V$_4$Cu$_3$AgO$_{12}$ (Im-3, cubic)
functional: r²SCAN
enthalpy of formation: -1.85 eV/atom

V$_2$CaO$_5$ (Pmmn, orthorhombic)
functional: r2SCAN+U
enthalpy of formation: -2.81 eV/atom

Al$_3$NaSi$_3$O$_{11}$ (P2$_1$/c, monoclinic)
functional: r²SCAN
enthalpy of formation: -3.06 eV/atom

Y2CuGe4O12 (P-1)
functional: r2SCAN+U
enthalpy of formation: -2.38 eV/atom